Task: estimate the harmonic transition-state theory on RPBE//rev-vdW-DF2 result for the reaction SiBr2* → SiBr* + Br* on Si-terminated C54-TiSi2(111) precovered with 17.6 Si per nm² (1.36 nm² cell) (remark: the layer has a lower arrangement that the search missed; the barrier may be far too high, as the path may not begin at the reactant's lowest pose; the surface itself rearranges; the layer rearranges into a lower form than its reference; the search may have missed a lower arrangement of the layer).
Answer: log₁₀ of the surface reaction probability per collision from the gas phase at 300 °C 0.0

Q: What does HSE06 on r2SCAN geometries give for an O atom (bonded to 1 In, 1 Ga and 2 Zn; 3.23 Å from the defect) at an O vacancy (charge +2; the missing O was bonded to 2 In and 2 Zn; nearest metals Zn at 2.0 Å, In at 2.2 Å, In at 2.5 Å, Zn at 2.6 Å and Ga at 3.1 Å) in amorphous InGaZnO4 (remark: such values missed their lab check; a learned potential made the glass; includes a lasting rearrangement of the glass)?
A: The nuclear quadrupole coupling constant C_Q of ¹⁷O is 2.70 MHz.

Task: estimate the DFT-HSE06 result for interstitial H in MgO (space group Fm-3m) (in the lowest form on its migration path) (remark: not checked against measurements).
Answer: elastic dipole P at charge -1, Fermi level at the valence band maximum, with P_ij = P δ_ij (positive for expansion of the host) 11.8 eV

Task: estimate the HSE06 on r2SCAN geometries result for a Zn atom (bonded to 4 O at 1.95 to 2.04 Å) in a-GaZnO (Ga:Zn = 1:5) (defect-free quenched configuration #1) (remark: such values missed their lab check; a learned potential made the glass).
Answer: QCC C_Q for Zn-67 15.0 MHz

Task: estimate the rev-vdW-DF2//r2SCAN+rVV10 result for the etch step (*O)3Si(OH) + HF(g) → (*O)2SiF(OH) + *OH (HF breaking the Si-O back bond) on OH-terminated a-SiO₂, 4.1 OH/nm² (initial d(Si–O) = 1.59, 1.61, 1.64, 1.65 Å at one Si site, 1.45 nm² supercell) (remark: r2SCAN+rVV10 missed its lab check on barriers; a higher saddle may lie on the way; one patch of a glass that a learned potential made; one site of one small amorphous model; the surface is metastable, as it has a lower form).
Answer: barrier height measured from the adsorbed state 1.39 eV, ΔE_TS (relative to the separated reactants) 0.69 eV and reverse activation energy 0.77 eV

Q: What does LAK on r2SCAN geometries give for an O atom (bonded to 1 In and 3 Ga; 3.75 Å from the defect) at interstitial H (charge -1; as H on metal; nearest metals Zn at 1.7 Å, Zn at 2.1 Å, Ga at 2.5 Å, In at 3.2 Å and Zn at 3.4 Å) in amorphous In-Ga-Zn oxide (In:Ga:Zn = 1:3:2) (remark: such values missed their lab check; a learned potential made the glass; usually not the lowest form at this charge)?
A: The nuclear quadrupole coupling constant C_Q of ¹⁷O is 2.76 MHz.

Q: What does scalar-relativistic MP2 give for the V + Ge system (two neutral atoms in free space) (b = 0 trajectory on the lowest electronic state found, as a function of relative translational energy) (remark: not checked against measurements)?
A: The distance of closest approach at 1 eV is 1.796 Å, the distance of closest approach at 3 eV is 1.688 Å, the distance of closest approach at 10 eV is 1.485 Å, the distance of closest approach at 100 eV is 1.002 Å, the distance of closest approach at 300 eV is 0.759 Å and the distance of closest approach at 1000 eV is 0.532 Å.

Q: What does CCSD(T)//ωB97X-D3(BJ) give for the gas-phase reaction between GeCl₂ and atomic H yielding GeCl and HCl by abstraction?
A: The enthalpy change from reactants to products at 298 K is -29.6 kJ mol⁻¹.

Task: estimate the transition-state theory on r2SCAN+rVV10 (no better than guessing on published processes) result for the initial uptake of pentakis(dimethylamido)tantalum after the inhibitor (dimethylamino)trimethylsilane (100 Pa; a layer with a one-molecule gap in each cell wherever it stays) on bare Ru(0001) versus amorphous SiO2 with 4.1 OH per nm² (precursor at 10 Pa) (remark: this method missed its lab check on sticking probabilities; first steps on ideal surfaces, not a film's selectivity; one patch of a glass that a learned potential made; the slab has a lower form; this approach missed its lab check on selectivity; uptake on Ru(0001) may be too high; uptake on SiO2 may be too high).
Answer: orders of magnitude by which uptake on Ru(0001) is faster than on SiO₂ at 250 °C 6.2

Q: What does rev-vdW-DF2//r2SCAN+rVV10 give for the reaction H(surface) + 1/2 F2(g) → F(surface) + 1/2 H2(g) on Si(110), H-capped at every top Si atom, with F in place of 0.8 H per nm² (1.25 nm² surface cell) (remark: r2SCAN+rVV10 missed its lab check on metals)?
A: The mean reaction energy between zero coverage and this coverage is -3.70 eV.

Q: What does RPBE on rescaled r2SCAN geometries give for cleavage along a (111) plane doped with Si at Pt sites in platinum (space group #225) (silicon sheet concentration 3.72/nm², equivalent to 1 in every 4 primitive planar cells, neutral supercell, split at an interlayer distance of 2.27 Å) (remark: not checked against measurements)?
A: The relaxed work of separation W_sep (both surfaces combined) is 2.26 J/m2.

Task: estimate the transition-state theory on r2SCAN+rVV10 result for the reaction MoCl5 → MoCl4* + Cl* at a full inhibitor layer of ethanol (bound by EtOH + OH* → C2H5O* + H2O; 4.1 per nm²), less one molecule per cell, on amorphous TiO₂ film surface with an areal OH density of 4.1/nm² (cell footprint 1.46 nm², gas pressure set to 10 Pa) (remark: not checked against measurements; from a constrained structure, not a true saddle; one patch of a glass that a learned potential made; the constraint may raise the top; the product can fall back, so it assumes a further step that takes 1 s; with estimated vibrations).
Answer: log10 of the net turnover frequency in s⁻¹ at 250 °C, neglecting competing reactions 4.1, log10 of the net turnover frequency in s⁻¹ at 400 °C, neglecting competing reactions 1.0 and log10 of the net turnover frequency in s⁻¹ at 550 °C, neglecting competing reactions -1.7

Q: What does DFT-r2SCAN give for a Zn atom (bonded to 4 O and 1 H; to 4 O without the defect; 1.88 Å from the defect) at an O vacancy holding one H (charge -1; as H on metal; the missing O was bonded to 3 In and 1 Zn; nearest metals In at 2.0 Å, In at 2.1 Å, Zn at 2.3 Å, In at 2.5 Å and Zn at 3.3 Å) in amorphous In-Ga-Zn oxide (In:Ga:Zn = 2:1:1) (remark: such values missed their lab check; a learned potential made the glass; it may ionize in a larger cell; metals trap two of the electrons, and in HSE06 such forms are almost never as stable as charge +1; includes a lasting rearrangement of the glass)?
A: The QCC C_Q for Zn-67 is -22.3 MHz and the η (EFG) is 0.63.

Q: What does LDA on PBEsol geometries give for randomly placed interstitial N atoms in CoSi (space group P213) (12.0 per 100 lattice sites) (remark: run without spin, though such a defect may be magnetic; not fully relaxed)?
A: The density of states at the Fermi level is 0.40 states/(eV atom).

Task: estimate the LAK + Boltzmann transport with a constant mean free path result for IrIn2 (space group Fddd) (r2SCAN structure, axes a < b < c) (remark: not checked against measurements).
Answer: three-axis average of the transverse orbital MR at a field-mean free path product of 100 T nm 3.6 %, three-axis average of the transverse orbital MR at a field-mean free path product of 1000 T nm 80 %, orbital contribution to the longitudinal magnetoresistance at Bλ = 100 T nm, averaged over x, y and z 1.8 % and orbital contribution to the longitudinal magnetoresistance at Bλ = 1000 T nm, averaged over x, y and z 31 %

Q: What does LAK on r2SCAN geometries give for an In atom (neighbours O at 2.03, 2.09, 2.10, 2.13 and 2.32 Å; nearest metal In at 3.10 Å; 2.57 Å from the defect) at interstitial H (charge +1; as a hydroxyl; nearest metals In at 2.6 Å, In at 2.7 Å, In at 2.9 Å, In at 3.0 Å and In at 3.2 Å) in a-InZnO (In:Zn = 5:1) (remark: such values missed their lab check, which had only other elements; a learned potential made the glass)?
A: The ¹¹⁵In NMR quadrupolar coupling parameter C_Q is -301 MHz and the η (EFG) is 0.39.